Calculated properties

Calculations on monoclinic Y2NiGa2 intermetallic in C2/m with DFT (r2SCAN) yield a bulk resistivity times mean free path along the axis where the product is largest of 64.4 ×10⁻¹⁶ Ω m².
With DFT (r2SCAN), we obtain for orthorhombic Ba3Sn5 intermetallic in Cmcm a bulk resistivity times mean free path along the axis where the product is largest of 49.8 ×10⁻¹⁶ Ω m².